Crystal & Symmetry & System & Functional & ΔE vs. the undeformed cell [meV per atom] & Mean in-plane stress σ$_{∥}$ (positive = tensile) [GPa] \\
\hline
rhombohedral B$_{5}$P$_{3}$Sb$_{2}$ & #160 & +1% biaxial strain in the (0001) plane & DFT-r2SCAN & 3.004 & 3.320 \\